Crystal; System; Method; Remark; ¹³C isotropic hyperfine parameter a_iso [MHz]; b(¹³C) (where A∥ = a + 2b) [MHz]; Voronoi spin population of the atom [electrons]
4H-carborundum; B_i defect, 4H polytype, charge 0, spin 1/2, about Cs symmetry, nucleus: C with 4 Si at 1.84 to 1.91 Å, 2.63 Å from the atom with the most spin, mean of 2 alike; DD-PBE0 on HSE06 geometries; this charge is never the stable one; 19.6; 2.77; 0.028